DFT results

Ge(110) surface with each topmost Ge atom bonded to one H atom, etch step (*Ge)(*GeH)GeF2 + HF(g) → (*GeH)GeF3 + *GeH (HF breaking the Ge-Ge back bond; once the site has reacted with 1 HF), 1.36 nm² cell
functional: rev-vdW-DF2//r²SCAN+rVV10
remark: not checked against measurements
adsorption energy before reaction (negative if bound): -0.37 eV
reaction energy (from the separated reactants to the product): -0.48 eV

amorphous GaZnO_x (Ga/Zn = 2/1), H atom (of a hydroxyl; nearest O at 0.990 and 1.65 Å; its O has Ga at 1.89 Å (which has 4 O), Zn at 2.09 Å (4 O), Zn at 2.45 Å (5 O)) at interstitial H (charge -1; as a hydroxyl; nearest metals Ga at 2.2 Å, Ga at 2.2 Å, Zn at 2.4 Å, Ga at 2.9 Å and Ga at 3.1 Å)
functional: LAK on r²SCAN geometries
remark: such values missed their lab check, which had only other elements; a learned potential made the glass; metals trap two of the electrons
quadrupole coupling C_Q of ²H: 0.206 MHz
field-gradient asymmetry η: 0.13

Si3N4/GaN (polar faces), N atom (bonded to 3 Si at 1.71 to 1.78 Å; 4.8 Å from the defect's centre; 5.3 Å into the amorphous Si3N4 from the interface at the N face (000-1) of GaN) at an N vacancy (charge 0; spin moment 1 μB; 5.1 Å into the amorphous Si3N4 from the interface at the Ga face (0001) of GaN) in a stack
functional: PBEsol ΔSCF on HSE06 geometries
remark: atoms' shifts narrowly missed their lab check; one small model of the interface; the mean of any spin-split line; includes a wider rearrangement of the stack; atoms move off their sites; a lower structure may be missing
core-level N 1s binding-energy shift (relative to the same atom without the defect): -0.25 eV

slab model of the monoclinic Hf0.5Zr0.5O2 (-111) surface (P21/c, free-standing, 6 cation layers), Hf and Zr in alternate planes, with 2 H2O taken up on each face, doped with 2 Gd for Hf and 1 O vacancy per 44 Å² cell, dopants in the outermost cation layer at the face with the higher vacuum level before doping
functional: LDA on r²SCAN+rVV10 geometries
remark: the same calculation in r2SCAN+rVV10 missed its lab check
segregation energy from the film's middle (negative if favorable): -0.884 eV per Gd

bare (001) surface of monoclinic HfO2, surface Hf atom (bonded to 6 O; 0.9 Å below the adsorbate-free surface's top heavy atom) beside reacted Cl2 (split into Cl (on Hf) and Cl (on O)), coverage 0.95 per nm²
functional: r²SCAN+rVV10
remark: the surface is metastable, as it has a lower form; other products may be lower
shortest bond length Hf-O: 1.97 Å
longest bond length Hf-O: 2.35 Å

α-cristobalite SiO2(101) with 4.9 Q³ silanols/nm², Al atom (bonded to 3 C, and to O of the surface) of intact adsorbed Al(iPr)3, coverage 0.61 per nm²
functional: r²SCAN ΔSCF on r²SCAN+rVV10 geometries
remark: not checked against measurements
core-level Al 2p3/2 binding-energy shift (relative to Al bonded to 3 C in gaseous Al(iPr)3): -1.31 eV
initial-state part of the Al 2p3/2 shift (relative to Al bonded to 3 C in gaseous Al(iPr)3): -0.65 eV
final-state (screening) part of the Al 2p3/2 shift (relative to Al bonded to 3 C in gaseous Al(iPr)3): -0.66 eV

gallium nitride GaN (space group #186), substitutional Mn on the Ga site at a perfect basal ⟨a⟩ screw dislocation, Burgers vector 1/3⟨11-20⟩, line along ⟨11-20⟩, core structure: shuffle set, in the middle of a six-membered ring, one defect per 12.7 Å of line
functional: r2SCAN meta-GGA
remark: not checked against measurements
transition level above the bulk valence band (+1/0, at the core): 0.59 eV
transition level above the bulk valence band (0/-1, at the core): 1.84 eV
transition level above the bulk valence band (+2/+1, in the bulk): 0.41 eV
transition level above the bulk valence band (+1/0, in the bulk): 0.81 eV
transition level above the bulk valence band (0/-1, in the bulk): 1.42 eV

atomic hydrogen bound to Ir(211) in the presence of 1.6 preadsorbed Cp ligands per nm², 1.82 nm² cell
functional: rev-vdW-DF2
shortest bond from adsorbate H to surface Ir: 1.79 Å

wurtzite-structured Al0.67Sc0.33N(0001) thin film with ruthenium (0001) top and bottom electrodes shorted together, 8 cation planes thick, ordered alloy with zigzag chains of the rarer cation, hcp Ru strained to fit the film, abrupt single-domain model, with 1 N added for each outermost cation at its top interface
functional: PBEsol on r²SCAN+rVV10 geometries
remark: not checked against measurements; such voltages were far off in lab checks, mostly with the wrong sign
built-in voltage (top electron barrier minus bottom, at zero displacement field): 0.60 V

reaction Si(CH3)2(OCH(CH2N(CH3)2)(CH3))* → Si(CH3)(OCH(CH2N(CH3)2)(CH3))* + CH3* on Ni(111)
functional: harmonic transition-state theory on r²SCAN+rVV10//rev-vdW-DF2
remark: the same calculation in rev-vdW-DF2 missed its lab check on barriers
log10 of the forward rate constant in s⁻¹ (200 °C): 7.1
log10 of the forward rate constant in s⁻¹ (300 °C): 8.1
log10 of the forward rate constant in s⁻¹ (400 °C): 8.7
log10 of the backward rate constant in s⁻¹ (300 °C, per site at unit coverages): 7.6

zinc-blende InP, (Mg_In–P_In) defect complex, charge -1, C1 symmetry, local vibrational mode: the 5th highest of 14 found about its light atoms, mostly of atoms other than the defect's P and Mg, in a phonon gap
functional: r2SCAN meta-GGA
remark: its lab check passed, but had no case like this; further local modes may be missing
harmonic wavenumber: 282 cm-1

Si-terminated HfSi(210) slab (bulk axes b < c < a) with adsorbed cyclic C(CH3)(SiI3)CHCHCHCH
functional: RPBE//rev-vdW-DF2
remark: the same calculation in rev-vdW-DF2 missed its lab check; an adsorbate has partly split; some starts fell apart, so it may be short-lived
adsorption energy (negative if bound): -0.08 eV
formation energy (against CH4(g), SiH4(g), HI(g) and H2(g)): 5.66 eV